First-principles data

[r2SCAN+U] ScVO₃ (space group Ibca) (remark: the magnetic order is undecided): largest atom-resolved magnetic moment = 1.56 μB, magnetisation μ_0M = 0.42 T, energy advantage of parallel spin alignment over the best alternative arrangement = 0.0 meV per magnetic atom
[r2SCAN+U] Ba₈Ca₈Mo₇PoF₅₆ (space group P1) (remark: the magnetic order is undecided): largest atom-resolved magnetic moment = 1.73 μB, magnetisation μ_0M = 0.21 T, energy advantage of parallel spin alignment over the best alternative arrangement = 0.0 meV per magnetic atom
[r2SCAN+U] BaY₇Mo₈F₄₈ (space group R3̄) (remark: the magnetic order is undecided): largest atom-resolved magnetic moment = 1.75 μB, magnetisation μ_0M = 0.12 T, absolute spin polarisation at the Fermi level = 100 %, energy advantage of parallel spin alignment over the best alternative arrangement = 0.0 meV per magnetic atom
[r2SCAN+rVV10] orthorhombic Ni₄Nb₂O₉ (space group Pbcn): largest atom-resolved magnetic moment = 1.60 μB, magnetisation μ_0M = 0.00 T, energy advantage of parallel spin alignment over the best alternative arrangement = -26 meV per magnetic atom
[r2SCAN] Be15FeS16 (space group I-43m) (remark: the magnetic order is undecided): largest atom-resolved magnetic moment = 3.23 μB, magnetisation μ_0M = 0.10 T
[r2SCAN] Gd₁₂Nb₃SbO₂₈ (space group C2/m) (remark: the magnetic order is undecided): largest atom-resolved magnetic moment = 6.88 μB, magnetisation μ_0M = 0.54 T, energy advantage of parallel spin alignment over the best alternative arrangement = -2 meV per magnetic atom
[r2SCAN] Sc₅MgIn₃ (space group P6₃/mcm): largest atom-resolved magnetic moment = 0.31 μB, magnetisation μ_0M = 0.09 T, absolute spin polarisation at the Fermi level = 65 %, energy advantage of parallel spin alignment over the best alternative arrangement = 26 meV per magnetic atom
[r2SCAN] In₁₈VMo₂O₃₆ (space group P1) (remark: the magnetic order is undecided): largest atom-resolved magnetic moment = 0.58 μB, magnetisation μ_0M = 0.02 T, energy advantage of parallel spin alignment over the best alternative arrangement = 0.0 meV per magnetic atom
[r2SCAN] FeGa (space group P6/mmm): largest atom-resolved magnetic moment = 2.38 μB, magnetisation μ_0M = 0.00 T, absolute spin polarisation at the Fermi level = 0.00 %, energy advantage of parallel spin alignment over the best alternative arrangement = -35 meV per magnetic atom
[r2SCAN+U] SrNi₄O₈ (space group P1̄): largest atom-resolved magnetic moment = 0.95 μB, magnetisation μ_0M = 0.00 T, energy advantage of parallel spin alignment over the best alternative arrangement = -1.1 meV per magnetic atom
[r2SCAN] Cu₃O₂F₂ (space group P2₁/c): largest atom-resolved magnetic moment = 0.66 μB, magnetisation μ_0M = 0.00 T, energy advantage of parallel spin alignment over the best alternative arrangement = -12 meV per magnetic atom
[r2SCAN+U] Ni₂NbBO₆ (space group Pnma): largest atom-resolved magnetic moment = 1.69 μB, magnetisation μ_0M = 0.00 T, energy advantage of parallel spin alignment over the best alternative arrangement = -2 meV per magnetic atom
[r2SCAN+U] Ca₃Fe₄V₆O₂₄ (space group P1̄): largest atom-resolved magnetic moment = 3.98 μB, magnetisation μ_0M = 0.00 T, energy advantage of parallel spin alignment over the best alternative arrangement = -10 meV per magnetic atom
[r2SCAN] YScMn3FeGe4 (space group Pmm2): largest atom-resolved magnetic moment = 3.48 μB, magnetisation μ_0M = 0.39 T, absolute spin polarisation at the Fermi level = 18 %, energy advantage of parallel spin alignment over the best alternative arrangement = -31 meV per magnetic atom
[r2SCAN] Zr₂Fe₃Ir (space group R3̄m): largest atom-resolved magnetic moment = 2.73 μB, magnetisation μ_0M = 0.83 T, absolute spin polarisation at the Fermi level = 16 %, energy advantage of parallel spin alignment over the best alternative arrangement = 32 meV per magnetic atom
[r2SCAN] ordered GdMg₁.₅Cd₀.₅ (space group P6₃/mmc) (remark: the magnetic order is undecided): largest atom-resolved magnetic moment = 7.70 μB, magnetisation μ_0M = 1.29 T, absolute spin polarisation at the Fermi level = 39 %, energy advantage of parallel spin alignment over the best alternative arrangement = 2 meV per magnetic atom
[HSE06+D3] Yb3Ga5O12 (space group Ia-3d) (remark: the magnetic order is undecided): largest atom-resolved magnetic moment = 0.98 μB, magnetisation μ_0M = 0.00 T, energy advantage of parallel spin alignment over the best alternative arrangement = 0.0 meV per magnetic atom
[r2SCAN] Mn₂Co₃Ga (space group Immm) (remark: the magnetic order is undecided): largest atom-resolved magnetic moment = 2.95 μB, magnetisation μ_0M = 1.42 T, absolute spin polarisation at the Fermi level = 26 %, energy advantage of parallel spin alignment over the best alternative arrangement = 3 meV per magnetic atom
[PBE0] Y₁₅CoO₁₆(O₂)₈ (space group Cm) (remark: the magnetic order is undecided): largest atom-resolved magnetic moment = 2.99 μB, magnetisation μ_0M = 0.08 T
[HSE06] BiNiO₄ (space group I4₁md): largest atom-resolved magnetic moment = 1.00 μB, magnetisation μ_0M = 0.17 T, energy advantage of parallel spin alignment over the best alternative arrangement = 12 meV per magnetic atom
[r2SCANh] HfV3O9 (space group Cc) (remark: the magnetic order is undecided): largest atom-resolved magnetic moment = 0.62 μB, magnetisation μ_0M = 0.05 T, energy advantage of parallel spin alignment over the best alternative arrangement = 0.0 meV per magnetic atom
[r2SCAN] La₂PuO₆ (space group Immm) (remark: the magnetic order is undecided): largest atom-resolved magnetic moment = 2.16 μB, magnetisation μ_0M = 0.18 T, energy advantage of parallel spin alignment over the best alternative arrangement = 1 meV per magnetic atom
[r2SCAN] antiperovskite Mn₃NiN (space group Pm3̄m): largest atom-resolved magnetic moment = 3.08 μB, magnetisation μ_0M = 0.00 T, absolute spin polarisation at the Fermi level = 0.00 %, energy advantage of parallel spin alignment over the best alternative arrangement = -42 meV per magnetic atom
[MS2] ScNbNi₆ (space group Pmm2): largest atom-resolved magnetic moment = 0.43 μB, magnetisation μ_0M = 0.00 T, absolute spin polarisation at the Fermi level = 0.00 %
[r2SCAN] TmFe₂Al (space group P6₃/mmc) (remark: 4f moments left out): largest atom-resolved magnetic moment = 2.42 μB, magnetisation μ_0M = 0.00 T, absolute spin polarisation at the Fermi level = 0.00 %, energy advantage of parallel spin alignment over the best alternative arrangement = -19 meV per magnetic atom
[r2SCAN] Ti₅Al₂ (space group C2/m): largest atom-resolved magnetic moment = 0.64 μB, magnetisation μ_0M = 0.00 T, absolute spin polarisation at the Fermi level = 0.00 %
[r2SCAN] CoTe7Se8O32 (space group P1): largest atom-resolved magnetic moment = 2.90 μB, magnetisation μ_0M = 0.00 T, energy advantage of parallel spin alignment over the best alternative arrangement = -4 meV per magnetic atom
[r2SCAN0] Y₈Si₇O₂₅(NO₃) (space group Cm) (remark: the magnetic order is undecided): largest atom-resolved magnetic moment = 0.35 μB, magnetisation μ_0M = 0.02 T
[r2SCAN] UAl₅ (space group Cmmm): largest atom-resolved magnetic moment = 2.27 μB, magnetisation μ_0M = 0.00 T, absolute spin polarisation at the Fermi level = 0.00 %, energy advantage of parallel spin alignment over the best alternative arrangement = -32 meV per magnetic atom
[revTPSS] FeCo₅ (space group P3̄m1): largest atom-resolved magnetic moment = 2.71 μB, magnetisation μ_0M = 2.10 T, absolute spin polarisation at the Fermi level = 72 %, energy advantage of parallel spin alignment over the best alternative arrangement = 197 meV per magnetic atom
[r2SCAN] SrMn₂P₂ (space group I4/mmm): largest atom-resolved magnetic moment = 3.63 μB, magnetisation μ_0M = 0.00 T, energy advantage of parallel spin alignment over the best alternative arrangement = -465 meV per magnetic atom
[r2SCAN+rVV10] Ba₈AgGa₂ (space group C2/m) (remark: the magnetic order is undecided): largest atom-resolved magnetic moment = 0.05 μB, magnetisation μ_0M = 0.01 T, absolute spin polarisation at the Fermi level = 12 %